First-principles data

Formula & Symmetry & Case & Theory & Remark & Result & experiment \\
\hline
LaCrSi₂ & #63 & - & r2SCAN & - & formation energy per atom -0.6 eV atom⁻¹ & - \\
Ba₈Ta₇O₂₄ & #164 & - & r2SCAN & - & γ (most stable face and termination) 0.57 J/m²; work function ϕ of the energetically favoured termination of the easiest-to-form crystal face 1.83 eV & - \\
LaThGeSi₃ & #44 & (112)-oriented surface & RPBE & on the Si side of (112), next to La, Si and Th & E_ads(dissociated N₂, adjacent fragments, RPBE) -0.27 eV & - \\
Na₃AsO₃S & #161 & - & HSE06 & - & calculated minimum vertical gap between the valence and conduction bands 4.82 eV & - \\
GeSi17C18 & Pm & - & HSE06+D3 & - & calculated density 3.49 g/cm^3 & - \\
GeS & #198 & - & r2SCAN & - & formation energy per atom -0.2 eV atom⁻¹ & GeS (Pnma): formation enthalpy = -69 kJ/mol (298 K) \\
TlAgCd2Se4 & I-42m & neutral Tl vacancy & r2SCAN & - & change in total supercell magnetisation on introducing a vacancy 0.00 Bohr magnetons & - \\
VS2 & P63/mmc & - & r2SCAN+rVV10 & - & modulus of rigidity (G) 31 GPa; Young's modulus 75 GPa & - \\
Cs₂Hf₈NiBe₇HgTe₈ & #1 & - & r2SCAN+rVV10 & - & formation energy per atom -0.7 eV atom⁻¹ & - \\
MgBeAl3BO8 & Pmn21 & interstitial Ne & the study of a defect (r2SCAN, against HSE06's band edges) & - & defect formation energy for a midgap Fermi level, minimized over the allowed atomic chemical potentials 3.28 eV; energy to form the interstitial from its elemental reservoir at a mid-gap Fermi level 3.28 eV & - \\
Na₃Pr₂YO₆ & #70 & (001)-oriented surface, against: Si & r2SCAN+rVV10 & 4f levels left out & E_vac − E_VBM (semilocal DFT) 4.50 eV; electron affinity (semilocal DFT) 0.22 eV & - \\
Pb₃Ru₃O₁₀ & #141 & - & r2SCAN & - & atomic volume 13 Å^3/atom & - \\
PbSn₇Te₈ & #225 & - & r2SCAN+rVV10 & - & modulus of rigidity (G) 31 GPa; Young's modulus 76 GPa & - \\
Ca₇Ag₂₄ZnF₄₈ & #35 & - & HSE06 & - & calculated energy gap 1.4 eV & - \\
BaCu4O4 & P4/nbm & (101) surface & r2SCAN & - & surface energy σ 0.6 J/m² & - \\
Sr₂Ga₂O₅ & #14 & (001)-oriented surface & r2SCAN & - & surface energy σ 0.6 J/m² & - \\
Li2PaI6 & P-31c & - & r2SCAN+rVV10 & - & formation energy per atom -1.2 eV atom⁻¹ & - \\
MnAuHg & #107 & - & r2SCAN, harmonic & - & lowest Γ-point optical phonon frequency (r2SCAN, negative if imaginary) 87 cm-1; r2SCAN frequency of the highest-lying Γ phonon before the LO-TO correction 157 cm-1; min. cell-doubling phonon freq. (r2SCAN, imaginary as negative) 11 cm-1; r2SCAN imaginary soft-mode frequency (most negative value, 0 if none) 0 cm-1; highest phonon frequency calculated with r2SCAN 177 cm-1; mean vibrational frequency from the r²SCAN functional 98 cm-1 & - \\
LuGe2 & Cmcm & - & r2SCAN & - & calculated density 8.88 g/cm^3; energy above the lowest-energy combination of other phases 8 meV atom⁻¹; cohesive energy E_c 4.62 eV atom⁻¹; DOS at E_F 0.38 per eV per atom & - \\
Mn₂Pt₆B & #225 & - & r2SCAN & the magnetic order is undecided & max. atomic moment 4.33 Bohr magnetons; J_s 0.86 T; spin polarization ratio at the Fermi energy (absolute value) 1 %; ferromagnetic stabilization energy relative to the lowest competing magnetic order 1 meV per magnetic atom & - \\
Cs2Rb2PdTe2Cl2 & Cmmm & - & r2SCAN+rVV10 & - & calculated density 4.42 g/cm^3; energy above the lowest-energy combination of other phases 28 meV atom⁻¹; cohesive energy E_c 3.23 eV atom⁻¹ & - \\
K2TaWO6 & Fm-3m & (110) surface & r2SCAN & - & surface energy σ 1.4 J/m² & - \\
CaPtGa₄ & #63 & - & r2SCAN & - & atomic volume 18 Å^3/atom & - \\
NbPdTe4 & P4/mcc & neutral Nb vacancy, Nb-rich & r2SCAN+rVV10 & - & defect formation enthalpy ΔH_f 2.1 eV & - \\
CsAgSiTe3 & C2/m & - & r2SCAN+rVV10 & - & formation energy per atom -0.4 eV atom⁻¹ & - \\
CuAlTe₂ & #122 & (110)-oriented surface & the study of adsorption in HSE06+D4 (starting from r2SCAN's structures) & - & adsorption energy ΔE_H calculated with HSE06+D4 0.60 eV; CO adsorption energy (HSE06+D4) -0.65 eV; ΔΔE_ads(H − CO) with the D4-corrected HSE06 hybrid functional 1.25 eV & - \\
CaTb₂Al₂GeTe₈ & #11 & (100)-oriented surface & r2SCAN+rVV10 & - & surface energy σ 0.4 J/m² & - \\
MgSbTe₃ & #160 & (011̄5)-oriented surface & r2SCAN & - & surface energy σ 0.1 J/m² & - \\
NaSiB & #194 & - & r2SCAN & - & formation energy per atom 0.0 eV atom⁻¹ & - \\
InSe₂ & #12 & - & r2SCAN+rVV10 & - & calculated energy gap 0.5 eV & - \\
Sr₂Nb₂O₅N & #125 & - & r2SCAN & - & formation energy per atom -2.8 eV atom⁻¹ & - \\
Mg14GeTe16 & Cmm2 & - & r2SCAN+rVV10 & - & atomic volume 34 Å^3/atom & - \\